At the GGA-PBEsol level, a sheet of H2MnO2 (+1% biaxial strain in its plane) shows a conduction band minimum below the vacuum level of 1.64 eV.

According to revPBE, a sheet of GeCl2 has a conduction band minimum below the vacuum level of 4.32 eV.

According to DFT-LDA, a free-standing 2D crystal of In<sub>5</sub>GaTe<sub>6</sub> has a conduction band minimum below the vacuum level of 3.99 eV.

At the HSE level, a sheet of Bi6SSe2Te6 (remark: doubtful) shows a conduction band minimum below the vacuum level of 4.30 eV.

According to LAK, a sheet of Sb2OS2 has a conduction band minimum below the vacuum level of 3.20 eV.

At the revPBE+D3(BJ) level, a free-standing 2D crystal of Bi<sub>4</sub>S<sub>3</sub>Te<sub>3</sub> shows a conduction band minimum below the vacuum level of 4.66 eV.

According to HSE, a sheet of BiSb3Se2Te4 (+0.8% uniaxial strain in its plane, at right angles to a shortest lattice vector) has a conduction band minimum below the vacuum level of 4.25 eV.

According to HSE06@PBE, a free-standing 2D crystal of InS has a conduction band minimum below the vacuum level of 4.43 eV.

According to vdW-DF, a free-standing 2D crystal of W<sub>2</sub>MoS<sub>3</sub>Se<sub>3</sub> (remark: doubtful) has a conduction band minimum below the vacuum level of 4.04 eV.

At the r²SCAN level, a free-standing 2D crystal of MoSeTe shows a conduction band minimum below the vacuum level of 3.92 eV.

According to GGA-PBE, a sheet of Al3In2GaSe6Te3 (remark: doubtful) has a conduction band minimum below the vacuum level of 4.55 eV.

At the GGA-PBEsol level, a free-standing 2D crystal of AlBSb<sub>2</sub> shows a conduction band minimum below the vacuum level of 4.19 eV.

At the GGA-PBEsol level, a sheet of As2Sb2Se3Te3 (remark: doubtful) shows a conduction band minimum below the vacuum level of 4.71 eV.

At the GGA-PBE level, a sheet of GeBi2Te4 (+2% biaxial strain in its plane) (remark: doubtful) shows a conduction band minimum below the vacuum level of 5.24 eV.

At the HSE06@PBE level, a sheet of W2S3Se (remark: doubtful) shows a conduction band minimum below the vacuum level of 3.06 eV.

At the GGA-PBEsol level, a sheet of WSeTe (+4.5% biaxial strain in its plane) (remark: doubtful) shows a conduction band minimum below the vacuum level of 3.85 eV.